Computed values

fluorinated monoclinic HfO2(-111) surface (18.3 F/nm²), C atom (bonded to O and Co; C-O 1.17 Å, C-Co 1.72 Å) of intact adsorbed dicobalt hexacarbonyl tert-butylacetylene, at a coverage of 0.76/nm² by r2SCAN ΔSCF on r2SCAN+rVV10 geometries (remark: not checked against measurements; the surface is metastable, as it has a lower form; a bond of the surface opens; less sure, as electrons probably drifted into a level that the hole pulls down) -> core-level C 1s binding-energy shift (relative to C bonded to O and Co in gaseous CCTBA) 0.12 eV, final-state (screening) part of the C 1s shift (relative to C bonded to O and Co in gaseous CCTBA) -1.27 eV